Simulation summary

RuAl (space group Pm-3m), in compression along [110], other stresses relaxed / DFT-r2SCAN (remark: run without spin, though a magnetic state lies lower at the highest stress) / Ru–Ru bond length (most elongated bond, 0% compressive strain) 2.981 Å / Ru–Ru bond length (most elongated bond, 0.8% compressive strain) 2.991 Å / Ru–Ru bond length (most elongated bond, 2% compressive strain) 3.006 Å / Ru–Ru bond length (most elongated bond, 4% compressive strain) 3.034 Å / Ru–Ru bond length (most elongated bond, 6% compressive strain) 3.065 Å / Ru–Ru bond length (most elongated bond, 8% compressive strain) 3.102 Å